Calculated properties

At the r²SCAN level, monoclinic Cs2AgH3 (cesium silver hydride) (space group C2/c) shows a bulk modulus of 11 GPa.
At the r²SCAN level, trigonal KCsSeO3 (space group P-3m1) shows an energy above hull of 0.0 meV/atom, a cohesive energy of 3.71 eV/atom and a density of 3.92 g/cm³.
According to r²SCAN shifted to the HSE06 gap, orthorhombic Nb3O7Cl (space group Pnma) has an onset of direct absorption at 1 per μm of 3.55 eV, a calculated onset above band gap of 0.20 eV, an onset of direct absorption at 10 per μm of 3.88 eV, a direct absorption at 589 nm of 0.00 per μm and an efficiency of an ideal solar cell 0.5 μm thick by direct absorption of 1.1 %.
At the r²SCAN level, tetragonal intermetallic Sc8Hf (space group I4/mmm) shows a plasma frequency of 1.87 eV, a rms Fermi velocity of 1.63 ×10⁵ m/s, a resistivity times mean free path of 26.1 ×10⁻¹⁶ Ω m², a lowest plasma frequency of 1.54 eV, a highest plasma frequency of 2.39 eV and a resistivity times mean free path along best axis of 16.2 ×10⁻¹⁶ Ω m².
According to r²SCAN, monoclinic Zr4Ga2S (zirconium gallium sulfide) (space group C2/m) has a volume of 20 Å³/atom.
At the r²SCAN level, cubic intermetallic ScIrPdZn (space group F-43m) shows an electrons per atom (filled shells, Sc 3d) of 1.9, a band centre from the Fermi level (filled shells, Sc 3d) of -2.91 eV, an electrons per atom (filled shells, Ir 5d) of 8.3, a band centre from the Fermi level (filled shells, Ir 5d) of -2.59 eV, an electrons per atom (filled shells, Pd 4d) of 9.3 and a band centre from the Fermi level (filled shells, Pd 4d) of -3.65 eV.
According to r²SCAN, YAl2Sn2 (space group Cmcm) has a volume of 22 Å³/atom.
According to r²SCAN+rVV10, monoclinic Ba2CeAcSe4 (barium cerium actinium selenide) (space group P2/m) has a volume of 32 Å³/atom.
At the r²SCAN level, tetragonal Pd12Sn3As (palladium tin arsenide) (space group P4/mmm) shows a mean Bader basin volume (Pd) of 15.9 Å³, a mean Bader basin volume (Sn) of 15.5 Å³ and a mean Bader basin volume (As) of 15.5 Å³.
At the HSE level, tetragonal Zn2NdPrSb2O2 (space group P4mm) (remark: 4f levels left out) shows a calculated least direct gap of 0.78 eV.
According to r²SCAN, tetragonal intermetallic V5RhPt4 (space group P4/mmm) has a states at Fermi level with spin-orbit coupling of 0.63 per eV per atom and a cohesive energy with spin-orbit coupling of 5.49 eV/atom.
At the r²SCAN+rVV10 level, Mg2SeBr2 (space group P-3m1) shows a hole mass (in the ab plane) of 0.83 m_e.
At the r²SCAN level, rhombohedral intermetallic BaPdAg2Ga4 (space group R-3m) shows a mean Bader basin volume (Ba) of 29.3 Å³, a mean Bader basin volume (Pd) of 18.2 Å³, a mean Bader basin volume (Ag) of 21.4 Å³ and a mean Bader basin volume (Ga) of 18.9 Å³.
At the r²SCAN level, monoclinic Na4Sn3F10 (sodium tin fluoride) (space group C2/c) shows a distance to the next valence band of 0.13 eV.
At the r²SCAN level, GdOF (space group R-3m) shows a mean electron effective mass of 8.10 m_e.
According to r²SCAN, monoclinic La2Ni6ZnGe (lanthanum nickel zinc germanide) (space group C2/m) has a reflectance (450 nm) of 52 %, a reflectance (550 nm) of 60 %, a reflectance (633 nm) of 63 % and a reflectance (650 nm) of 64 %.
According to r²SCAN, cubic In7Te (indium telluride) (space group Fm-3m) has a field gradient Vzz (Te) of 0.00 ×10²¹ V/m².
At the HSE level, ZrTe2 (space group C2/m) shows a calculated band gap with spin-orbit coupling of 0.00 eV.
At the r²SCAN level, tetragonal LaY3Co8P8 (lanthanum yttrium cobalt phosphide) (space group P4/mmm) shows a nearest neighbours (Co–P) of 2.21 Å, a nearest neighbours (Y–P) of 2.97 Å and a nearest neighbours (La–P) of 3.15 Å.
According to r²SCAN, monoclinic AgBaB3S6 (space group Cc) has a hole mass (along b) of 1.7 m_e, a hole mass (at 6° from a) of 2.0 m_e and a hole mass (at 6° from the normal to the ab plane) of 3.4 m_e.
At the r²SCAN level, HfZr3Cu4 (space group Cm) shows a nearest neighbours (Cu–Cu) of 2.56 Å, a nearest neighbours (Hf–Cu) of 2.65 Å and a nearest neighbours (Zr–Cu) of 2.67 Å.
According to HSE, hexagonal Yb5Si3C (space group P63/mcm) has a calculated band gap of 0.0 eV.
According to r²SCAN shifted to the HSE06 gap, triclinic CuK6Si2O8 (space group P-1) has a refractive index at long wavelengths of 1.57, an electronic permittivity of 2.45, a refractive index at 589 nm of 1.58, a birefringence at long wavelengths of 0.072, a birefringence at 589 nm of 0.084 and a Abbe number of 45.
At the r²SCAN level, glaserite-type rubidium lutetium double phosphate shows a mean Bader charge (Rb) of 0.88 e, a mean Bader charge (Lu) of 2.31 e, a mean Bader charge (P) of 3.86 e and a mean Bader charge (O) of -1.58 e.